DFT results

A substitutional F impurity at the N site next to a Ga monovacancy in wurtzite gallium(III) nitride (charge 0, spin 1/2, about C1 symmetry, nucleus: Ga with 4 N at 1.92 to 1.95 Å, 1.92 Å from the atom with the most spin) was studied in DFT-HSE06 (remark: the isotropic part lacks core polarization), where its smallest-magnitude principal value of the ⁶⁹Ga hyperfine tensor equals -104 MHz, its middle principal value of A(⁶⁹Ga) by magnitude equals -107 MHz and its gallium-69 hyperfine parameter along the principal axis of strongest coupling equals -108 MHz.